First-principles data

When Zr4Ta3TiGe4 (space group I-42m) is calculated with PBEsol+DMFT, the largest persistent d-electron local moment in the paramagnet is 0.169 Bohr magnetons, the max. instantaneous d moment is 1.605 Bohr magnetons and the quasiparticle mass enhancement is 1.034.